a collision-limit estimate on r2SCAN-D4//PBE0-D3(BJ) run on gas-phase reaction SeH2 → SeH + H (remark: not checked against measurements) finished: log10 of an upper bound on the high-pressure rate constant in s⁻¹ at 200 °C = -19.8, log10 of an upper bound on the high-pressure rate constant in s⁻¹ at 300 °C = -13.6, log10 of an upper bound on the high-pressure rate constant in s⁻¹ at 400 °C = -9.2
a collision-limit estimate on ωB97M-V//PBE0-D3(BJ) run on gas-phase reaction ScI2 → ScI + I (remark: not checked against measurements; spin-contaminated; a ground state's spin is unsure) finished: log10 of an upper bound on the high-pressure rate constant in s⁻¹ at 200 °C = -23.1, log10 of an upper bound on the high-pressure rate constant in s⁻¹ at 300 °C = -16.4, log10 of an upper bound on the high-pressure rate constant in s⁻¹ at 400 °C = -11.8
a collision-limit estimate on CCSD(T)//PBE0-D3(BJ) run on gas-phase reaction NbCl5(OH2) → NbCl5 + H2O (remark: not checked against measurements) finished: log10 of an upper bound on the high-pressure rate constant in s⁻¹ at 200 °C = 9.7, log10 of an upper bound on the high-pressure rate constant in s⁻¹ at 300 °C = 10.8, log10 of an upper bound on the high-pressure rate constant in s⁻¹ at 400 °C = 11.6
a collision-limit estimate on r2SCAN-D4//PBE0-D3(BJ) run on gas-phase reaction Pd(dmp)2 → Pd(dmp) + dmp, dmp: 3-dimethylaminopropyl (remark: not checked against measurements) finished: log10 of an upper bound on the high-pressure rate constant in s⁻¹ at 200 °C = -13.8, log10 of an upper bound on the high-pressure rate constant in s⁻¹ at 300 °C = -7.4, log10 of an upper bound on the high-pressure rate constant in s⁻¹ at 400 °C = -2.9
a collision-limit estimate on ωB97M(2)//PBE0-D3(BJ) run on the gas-phase reaction SiCl2(OiPr)2 → SiCl(OiPr)2 + Cl (remark: not checked against measurements) finished: log10 of an upper bound on the high-pressure rate constant in s⁻¹ at 200 °C = -35.7, log10 of an upper bound on the high-pressure rate constant in s⁻¹ at 300 °C = -26.4, log10 of an upper bound on the high-pressure rate constant in s⁻¹ at 400 °C = -19.8
a collision-limit estimate on ωB97M(2)//PBE0-D3(BJ) run on the gas-phase reaction Ni(acac)2 → Ni(acac) + acac, acac: acetylacetonato (remark: not checked against measurements; a ground state's spin is unsure) finished: log10 of an upper bound on the high-pressure rate constant in s⁻¹ at 200 °C = -19.4, log10 of an upper bound on the high-pressure rate constant in s⁻¹ at 300 °C = -12.2, log10 of an upper bound on the high-pressure rate constant in s⁻¹ at 400 °C = -7.1
a collision-limit estimate on PBE0-D3(BJ) run on gas-phase reaction Mg(NMe2)2 → Mg(NMe2) + NMe2 (remark: not checked against measurements) finished: log10 of an upper bound on the high-pressure rate constant in s⁻¹ at 200 °C = -8.9, log10 of an upper bound on the high-pressure rate constant in s⁻¹ at 300 °C = -4.0, log10 of an upper bound on the high-pressure rate constant in s⁻¹ at 400 °C = -0.5
a collision-limit estimate on ωB97M-V//PBE0-D3(BJ) run on gas-phase reaction GaF3(thf) → GaF3 + THF, thf: tetrahydrofuran (remark: not checked against measurements) finished: log10 of an upper bound on the high-pressure rate constant in s⁻¹ at 200 °C = 2.6, log10 of an upper bound on the high-pressure rate constant in s⁻¹ at 300 °C = 5.2, log10 of an upper bound on the high-pressure rate constant in s⁻¹ at 400 °C = 7.0
a collision-limit estimate on CCSD(T)//PBE0-D3(BJ) run on gas-phase reaction SiH3(SMe) → SiH3 + SMe (remark: not checked against measurements) finished: log10 of an upper bound on the high-pressure rate constant in s⁻¹ at 200 °C = -20.3, log10 of an upper bound on the high-pressure rate constant in s⁻¹ at 300 °C = -13.7, log10 of an upper bound on the high-pressure rate constant in s⁻¹ at 400 °C = -9.0
a collision-limit estimate on CCSD(T)//PBE0-D3(BJ) run on gas-phase reaction Sb(OEt)3 → Sb(OEt)2 + OEt (remark: not checked against measurements) finished: log10 of an upper bound on the high-pressure rate constant in s⁻¹ at 200 °C = -16.3, log10 of an upper bound on the high-pressure rate constant in s⁻¹ at 300 °C = -10.0, log10 of an upper bound on the high-pressure rate constant in s⁻¹ at 400 °C = -5.6
a collision-limit estimate on PBE0-D3(BJ) run on gas-phase reaction Ca(tfac)2 → Ca(tfac) + tfac, tfac: trifluoroacetylacetonato (remark: not checked against measurements) finished: log10 of an upper bound on the high-pressure rate constant in s⁻¹ at 200 °C = -37.2, log10 of an upper bound on the high-pressure rate constant in s⁻¹ at 300 °C = -27.1, log10 of an upper bound on the high-pressure rate constant in s⁻¹ at 400 °C = -20.0
a collision-limit estimate on r2SCAN-D4//PBE0-D3(BJ) run on gas-phase reaction Sb(tBu)Cl2 → SbCl2 + tBu (remark: not checked against measurements) finished: log10 of an upper bound on the high-pressure rate constant in s⁻¹ at 200 °C = -1.0, log10 of an upper bound on the high-pressure rate constant in s⁻¹ at 300 °C = 2.6, log10 of an upper bound on the high-pressure rate constant in s⁻¹ at 400 °C = 5.2
a collision-limit estimate on ωB97M-V//PBE0-D3(BJ) run on gas-phase reaction Sr(dmamp)2 → Sr(dmamp) + dmamp, dmamp: 1-dimethylamino-2-methyl-2-propoxo (remark: not checked against measurements) finished: log10 of an upper bound on the high-pressure rate constant in s⁻¹ at 200 °C = -27.3, log10 of an upper bound on the high-pressure rate constant in s⁻¹ at 300 °C = -18.8, log10 of an upper bound on the high-pressure rate constant in s⁻¹ at 400 °C = -12.8
a collision-limit estimate on r2SCAN-D4//PBE0-D3(BJ) run on gas-phase reaction Zr(CH2Ph)(NMe2)3 → Zr(NMe2)3 + CH2Ph (remark: not checked against measurements) finished: log10 of an upper bound on the high-pressure rate constant in s⁻¹ at 200 °C = -8.3, log10 of an upper bound on the high-pressure rate constant in s⁻¹ at 300 °C = -3.3, log10 of an upper bound on the high-pressure rate constant in s⁻¹ at 400 °C = 0.2
a collision-limit estimate on r2SCAN-D4//PBE0-D3(BJ) run on gas-phase reaction Hf(NMe2)2(OiPr)2 → Hf(NMe2)(OiPr)2 + NMe2 (remark: not checked against measurements) finished: log10 of an upper bound on the high-pressure rate constant in s⁻¹ at 200 °C = -19.3, log10 of an upper bound on the high-pressure rate constant in s⁻¹ at 300 °C = -12.5, log10 of an upper bound on the high-pressure rate constant in s⁻¹ at 400 °C = -7.8
a collision-limit estimate on CCSD(T)//PBE0-D3(BJ) run on gas-phase reaction Ge(NH2)2(NMe2)2 → Ge(NH2)2(NMe2) + NMe2 (remark: not checked against measurements) finished: log10 of an upper bound on the high-pressure rate constant in s⁻¹ at 200 °C = -14.7, log10 of an upper bound on the high-pressure rate constant in s⁻¹ at 300 °C = -8.5, log10 of an upper bound on the high-pressure rate constant in s⁻¹ at 400 °C = -4.2
a collision-limit estimate on ωB97M(2)//PBE0-D3(BJ) run on gas-phase reaction AsH → As + H (remark: not checked against measurements) finished: log10 of an upper bound on the high-pressure rate constant in s⁻¹ at 200 °C = -15.0, log10 of an upper bound on the high-pressure rate constant in s⁻¹ at 300 °C = -9.8, log10 of an upper bound on the high-pressure rate constant in s⁻¹ at 400 °C = -6.1
a collision-limit estimate on CCSD(T)//PBE0-D3(BJ) run on the gas-phase reaction GeMeCl3 → GeCl3 + Me (remark: not checked against measurements) finished: log10 of an upper bound on the high-pressure rate constant in s⁻¹ at 200 °C = -18.6, log10 of an upper bound on the high-pressure rate constant in s⁻¹ at 300 °C = -12.2, log10 of an upper bound on the high-pressure rate constant in s⁻¹ at 400 °C = -7.6
a collision-limit estimate on r2SCAN-D4//PBE0-D3(BJ) run on the gas-phase reaction SnCl3I → SnCl2I + Cl (remark: not checked against measurements) finished: log10 of an upper bound on the high-pressure rate constant in s⁻¹ at 200 °C = -19.1, log10 of an upper bound on the high-pressure rate constant in s⁻¹ at 300 °C = -12.7, log10 of an upper bound on the high-pressure rate constant in s⁻¹ at 400 °C = -8.2
a collision-limit estimate on ωB97M-V//PBE0-D3(BJ) run on gas-phase reaction AlMe2Cl(PMe3) → AlMe2Cl + PMe3 (remark: not checked against measurements) finished: log10 of an upper bound on the high-pressure rate constant in s⁻¹ at 200 °C = 7.3, log10 of an upper bound on the high-pressure rate constant in s⁻¹ at 300 °C = 9.2, log10 of an upper bound on the high-pressure rate constant in s⁻¹ at 400 °C = 10.5
a collision-limit estimate on ωB97M(2)//PBE0-D3(BJ) run on gas-phase reaction AlMe(NMe2)2 → AlMe(NMe2) + NMe2 (remark: not checked against measurements) finished: log10 of an upper bound on the high-pressure rate constant in s⁻¹ at 200 °C = -23.1, log10 of an upper bound on the high-pressure rate constant in s⁻¹ at 300 °C = -15.7, log10 of an upper bound on the high-pressure rate constant in s⁻¹ at 400 °C = -10.5
a collision-limit estimate on PBE0-D3(BJ) run on gas-phase reaction Hf(NMe2)3(OEt) → Hf(NMe2)3 + OEt (remark: not checked against measurements) finished: log10 of an upper bound on the high-pressure rate constant in s⁻¹ at 200 °C = -34.1, log10 of an upper bound on the high-pressure rate constant in s⁻¹ at 300 °C = -24.8, log10 of an upper bound on the high-pressure rate constant in s⁻¹ at 400 °C = -18.2
a collision-limit estimate on CCSD(T)//PBE0-D3(BJ) run on gas-phase reaction [Zn(NCO)2]2 → 2 Zn(NCO)2 (remark: not checked against measurements) finished: log10 of an upper bound on the high-pressure rate constant in s⁻¹ at 200 °C = 5.1, log10 of an upper bound on the high-pressure rate constant in s⁻¹ at 300 °C = 7.5, log10 of an upper bound on the high-pressure rate constant in s⁻¹ at 400 °C = 9.2
a collision-limit estimate on PBE0-D3(BJ) run on gas-phase reaction BCl2Br → BCl2 + Br (remark: not checked against measurements) finished: log10 of an upper bound on the high-pressure rate constant in s⁻¹ at 200 °C = -28.4, log10 of an upper bound on the high-pressure rate constant in s⁻¹ at 300 °C = -20.6, log10 of an upper bound on the high-pressure rate constant in s⁻¹ at 400 °C = -15.1
a collision-limit estimate on ωB97M-V//PBE0-D3(BJ) run on gas-phase reaction Ga(Me-amd)3 → Ga(Me-amd)2 + Me-amd, Me-amd: N,N'-dimethylacetamidinato (remark: not checked against measurements) finished: log10 of an upper bound on the high-pressure rate constant in s⁻¹ at 200 °C = -19.1, log10 of an upper bound on the high-pressure rate constant in s⁻¹ at 300 °C = -12.1, log10 of an upper bound on the high-pressure rate constant in s⁻¹ at 400 °C = -7.2
a collision-limit estimate on r2SCAN-D4//PBE0-D3(BJ) run on the gas-phase reaction TiCl2(NH2)2 → TiCl2(NH2) + NH2 (remark: not checked against measurements) finished: log10 of an upper bound on the high-pressure rate constant in s⁻¹ at 200 °C = -19.7, log10 of an upper bound on the high-pressure rate constant in s⁻¹ at 300 °C = -13.2, log10 of an upper bound on the high-pressure rate constant in s⁻¹ at 400 °C = -8.6
a collision-limit estimate on ωB97M(2)//PBE0-D3(BJ) run on gas-phase reaction ZrH(OMe)3 → ZrH(OMe)2 + OMe (remark: not checked against measurements) finished: log10 of an upper bound on the high-pressure rate constant in s⁻¹ at 200 °C = -35.8, log10 of an upper bound on the high-pressure rate constant in s⁻¹ at 300 °C = -26.1, log10 of an upper bound on the high-pressure rate constant in s⁻¹ at 400 °C = -19.3
a collision-limit estimate on PBE0-D3(BJ) run on gas-phase reaction Ti(CH2tBu)(NMe2)3 → Ti(NMe2)3 + CH2tBu (remark: not checked against measurements) finished: log10 of an upper bound on the high-pressure rate constant in s⁻¹ at 200 °C = -6.4, log10 of an upper bound on the high-pressure rate constant in s⁻¹ at 300 °C = -1.7, log10 of an upper bound on the high-pressure rate constant in s⁻¹ at 400 °C = 1.6
a collision-limit estimate on PBE0-D3(BJ) run on gas-phase reaction SbH2(OEt) → SbH2 + OEt (remark: not checked against measurements) finished: log10 of an upper bound on the high-pressure rate constant in s⁻¹ at 200 °C = -8.8, log10 of an upper bound on the high-pressure rate constant in s⁻¹ at 300 °C = -4.0, log10 of an upper bound on the high-pressure rate constant in s⁻¹ at 400 °C = -0.6
a collision-limit estimate on PBE0-D3(BJ) run on gas-phase reaction Se(SiMe3)Cl → SeCl + SiMe3 (remark: not checked against measurements) finished: log10 of an upper bound on the high-pressure rate constant in s⁻¹ at 200 °C = -17.2, log10 of an upper bound on the high-pressure rate constant in s⁻¹ at 300 °C = -11.0, log10 of an upper bound on the high-pressure rate constant in s⁻¹ at 400 °C = -6.7
a collision-limit estimate on PBE0-D3(BJ) run on gas-phase reaction Mo(iPr)F5 → MoF5 + iPr (remark: not checked against measurements) finished: log10 of an upper bound on the high-pressure rate constant in s⁻¹ at 200 °C = 9.4, log10 of an upper bound on the high-pressure rate constant in s⁻¹ at 300 °C = 11.3, log10 of an upper bound on the high-pressure rate constant in s⁻¹ at 400 °C = 12.5
a collision-limit estimate on ωB97M(2)//PBE0-D3(BJ) run on gas-phase reaction In(OtBu) → In + OtBu (remark: not checked against measurements; spin-orbit coupling is treated only roughly) finished: log10 of an upper bound on the high-pressure rate constant in s⁻¹ at 200 °C = -22.4, log10 of an upper bound on the high-pressure rate constant in s⁻¹ at 300 °C = -15.7, log10 of an upper bound on the high-pressure rate constant in s⁻¹ at 400 °C = -10.9